Formula; Symmetry; Case; Functional; Lowest optical phonon at the zone centre (negative if imaginary) [cm⁻¹]
Al₃Rh₄Ti; P4/mmm, #123; -; PET-OMat-S (machine-learned potential); 115.2
MoVSi₃Ge; Cm, #8; +1.5% biaxial strain in the (100) plane; r2SCAN meta-GGA; 174.8
Li₂SiSSe₂; Imm2, #44; -; r2SCAN meta-GGA; 53.98
CdAg₂GeSe₂Te₂; C2, #5; -; SevenNet-0 (machine-learned potential); 24.89
stannite SnCdCu₂Te₄; -; +1.5% uniaxial strain along [100]; PET-MAD-S 1.6 (machine-learned potential); 44.75
MgHgS2; P-4m2; -3% uniaxial strain along [100]; DFT (PBEsol); 46.37
AgCo₂Zr₂; Immm, #71; on the lattice of Zr2Co2Cu; r2SCAN meta-GGA; 118.2
Y₄AsBiSb₂; Cmmm, #65; -2.4% biaxial strain in the (001) plane; HSE06 hybrid DFT; 64.41